First-principles data

Compound; Symmetry; System; Method; Remark; Result
ordered Hf₀.₂₅Zr₀.₂₅Ti₀.₅N; P4mm, tetragonal; (110) surface plane, 8.8 Å thick; DFT (PBEsol); -; surface energy γ 1.50 J/m^2
SrAgBiSe₃; P2₁/m, monoclinic; neutral V_Se (next to 1 Ag, 2 Bi and 3 Sr), 24-atom supercell, elemental reference states; r2SCAN meta-GGA; -; formation energy E_f 2.08 eV
Ti₃Ga; Pm3̄m, cubic; (111) surface plane, 6.9 Å thick; SG4; -; surface energy γ 2.20 J/m^2
AgCuAsO₄; I4̄, tetragonal; neutral Ag_Cu, 28-site supercell; HSE06 hybrid DFT; -; largest atomic spin magnetic moment 0.769 μ_B
Pt2S2SeTe; Cm; neutral Se-on-Te antisite (site 2 of 2), 36-atom cell; rVV10; -; N(E) within ~0.4 eV of EF 0.265 states/eV per atom
Sc₄Ag₂ZnAl; R3̄m, rhombohedral; -; HSEsol; -; N(E) within ~0.4 eV of EF 0.552 states/eV per atom
MgZr₃Co₄; C2/m, monoclinic; -; SOGGA; -; "N(E) within ~0.4 eV of EF 0.667 states/eV per atom; DOS spin polarization near EF 15.94 %; largest atomic spin magnetic moment 0.830 μ_B"
Co₂NiAl; I4̄m2, tetragonal; -; DFT-LDA; -; "N(E) within ~0.2 eV of EF 0.934 states/eV per atom; Fermi velocity averaged over the Fermi surface 2.200 10⁵ m/s; DOS spin polarization near EF -46.01 %; largest atomic spin magnetic moment 1.268 μ_B"
LaCo₄B; P6/mmm, hexagonal; Y_La (18-fold site), 1 out of 6; DFT (PBEsol); -; ΔE_sub -0.71 eV
ordered CoZnSn₀.₅Si₀.₂₅Ge₀.₂₅; Imm2, orthorhombic; -; MS-B86bl; -; calculated E_gap 0.00 eV
Hf₂PtS₂Se₄; Cm, monoclinic; -; r2SCAN+D3(BJ); -; "a-axis lattice constant 13.80 Å; unit-cell edge length b 3.677 Å; unit cell dimension c 8.618 Å; D_calc 7.412 g cm⁻³; mean nearest-neighbour distance 2.513 Å; angle β between the conventional lattice vectors a and c 107.3 degrees"
L12 ZrPt₃; -; (111) surface plane, 6.9 Å thick; HSE06 hybrid DFT; -; N(E) within ~0.2 eV of EF 0.502 states/eV per atom
AlSCl; P3m1, trigonal; nanosheet, 2 ML; r2SCAN+D3(BJ); -; cleaving energy 0.31 J/m^2
HfCo₅; F4̄3m, cubic; neutral V_Co (16-fold site), 24-site supercell; DFT (PBEsol); -; "N(E) within ~0.4 eV of EF 1.368 states/eV per atom; DOS spin polarization near EF -59.04 %; net spin magnetisation per cell 23.26 μ_B; largest atomic spin magnetic moment 1.668 μ_B"
Hf3Zr3ZnBi2; P31m; Sn substituting for Bi, 1 in 12; BEEF-vdW; doubtful: it includes the strain energy of another functional's geometry; ΔE_sub -0.46 eV
KAlS2; C2/c; (001) surface, 10.1 Å film; HSE06 hybrid DFT; -; surface energy γ 0.52 J/m^2
LaNiCuSi₂; I4̄m2, tetragonal; (100) surface plane, 4.1 Å thick; r2SCAN+SOC; -; E_vac − EF 3.57 eV
MgTiPdIn; P4mm, tetragonal; neutral V_Mg, 32-site supercell; r2SCAN meta-GGA; -; "mean outward relaxation of the nearest neighbours around the defect -0.029 Å; largest displacement of a host atom 0.145 Å"
Nb₈Mo; I4/mmm, tetragonal; -; r2SCAN+SOC; -; N(E) within ~0.2 eV of EF 1.298 states/eV per atom
Nb₃W₂Mo₄; P3̄m1, trigonal; Ag_Mo (next to 4 Nb and 4 W), 1 out of 16; r2SCAN meta-GGA; -; "a-axis lattice constant 4.512 Å; unit cell dimension c 8.374 Å; average distance from the impurity site to the 8 nearest atoms 2.799 Å; change in average atomic volume 0.340 %"
LaTe₂S; Cmcm, orthorhombic; nanosheet, layer count 1; r2SCAN+D3(BJ); -; "mean nearest-neighbour distance 2.945 Å; vertical height h between the lowest and highest atoms 8.852 Å; a-axis lattice constant 4.272 Å"
TaOCl2Br; C2/m; Se substituting for Cl (2-fold site), 1 in 12; RS-DDH; -; "calculated maximum gap around the Fermi energy 3.002 eV; calculated electronic gap between occupied and empty levels 3.002 eV; net spin magnetisation per cell 1 μ_B; largest atomic spin magnetic moment 0.564 μ_B"
K₂NaNbSe₄; I4̄2m, tetragonal; -; DFT-LDA; doubtful: it includes the strain energy of another functional's geometry; enthalpy of formation -1.00 eV/atom
MgAu₂ZnAl; P3m1, trigonal; -; DFT (PBEsol); without LO-TO splitting; maximum zone-center phonon frequency (no LO-TO splitting) 311 cm⁻¹